First-principles data

crystal	symmetry	system	theory	remark	result	measured
ZrTiN₂	R-3m, no. 166	Ti-site Sn, 1 in 7	PBEsol	-	mean density of states in a window of roughly ±0.4 eV centred on EF 0.365 states/eV per atom	-
Cu2InGaO4	P-3m1	(11-20) surface, 4.7 Å film	PBEsol	-	valence band maximum below the vacuum level 4.68 eV	-
InGa₂P₃	Cmc2₁, no. 36	(110) surface plane, 11.7 Å film	PET-OMAD-S (machine-learned potential)	-	specific surface energy 0.70 J/m²	-
Pb₃Sn₃S₃TeSe₂	Cm, no. 8	-	PBEsol	-	average nearest-neighbor distance around Se (CN = 6) 3.025 Å; average nearest-neighbor distance around Te (CN = 6) 3.119 Å	-
CuBiOTe	P4/nmm, no. 129	neutral Cu on the Te site, 32-atom cell, from the pure elements	SevenNet-0 (machine-learned potential)	-	defect formation energy 1.99 eV	-
Si2CGe	Pm	neutral C vacancy (site 1 of 3), 24-atom cell, from the pure elements	LDA	doubtful: it includes the strain energy of another functional's geometry	defect formation energy 0.94 eV	-
ZrTiSe4	P2/m	sheet, 1 layer	LDA	doubtful	mean density of states in a window of roughly ±0.2 eV centred on EF 0.180 states/eV per atom	-
AlGaO₃	R3c, no. 161	(11-20) surface plane, 4.9 Å film	PBEsol	-	specific surface energy 1.71 J/m²	-
zirconium sulfocarbide MAX phase	P6₃/mmc, no. 194	(11-20) surface plane, 6.8 Å film	PBEsol	-	mean density of states in a window of roughly ±0.2 eV centred on EF 0.539 states/eV per atom	-
Ba₂Sr₂HfZr₃O₁₂	P-1, no. 2	-	r²SCAN	-	ΔHf -3.66 eV atom⁻¹	-
alpha-Si3N4	P31c	neutral N vacancy (site 1 of 4), 28-atom cell, Si-rich	MACE-MPA-0 (machine-learned potential)	-	defect formation energy 2.81 eV	-
TiTa7Al2C6	P3m1	N substituting for C (site 2 of 6), 5.56% N	r²SCAN	-	mean density of states in a window of roughly ±0.4 eV centred on EF 0.287 states/eV per atom	-
CoCl2	-	sheet	PBE	-	E_vac − E_CBM 5.92 eV	-
TeO2	P212121	(010) surface, 7.4 Å film	HSE06@PBE	-	calculated band gap Eg 4.42 eV	bulk TeO2 (amorphous): optical gap 3.79 eV (UV optical absorption)
Pd₂TeSe₂S	-	two-dimensional structure	PBE	doubtful	E_vac − E_CBM 4.03 eV	-
Al₂PAs	P-4m2, no. 115	neutral As vacancy, 32-atom cell	r²SCANh	doubtful	calculated maximum bandgap in the neighbourhood of the Fermi energy 0.619 eV	-
Ga2SeS	R3m	sheet, 3 layers	PBE0@PBE	-	calculated band gap Eg 2.76 eV	-
NbVO5	Cm	(010) surface, 9.2 Å film	PBE	-	E_vac − E_CBM 4.82 eV	-
In₃NPSb	P3m1, no. 156	neutral N vacancy, 24-atom cell	PBEsol	-	mean radial shift ⟨Δr⟩ of the defect's first neighbours (negative if inward) -0.124 Å; maximum host-atom displacement 1.114 Å	-
gallium monoselenide	-	two-dimensional structure	HSE06@PBE	-	calculated band gap Eg 2.95 eV	-
Fe₂CoNi	Cmcm, no. 63	-	PET-OMat-S (machine-learned potential)	-	minimum optical phonon frequency ω_min at the Γ point (imaginary modes negative) 94.94 cm-1	-
Pd2IrNiSi8	P2/m	-	PBEsol	-	calculated band gap Eg 0.00 eV	-
barium dioxide	Pnma, no. 62	neutral O vacancy (site 2 of 2), 24-atom cell	HSE06+D3(BJ)	-	calculated maximum bandgap in the neighbourhood of the Fermi energy 4.982 eV; calculated HOMO-LUMO energy gap ΔEHL 4.982 eV	-
beta-disodium disulfide	-	(11-20) surface plane, 8.9 Å film	HSE06	-	calculated band gap Eg 2.57 eV	-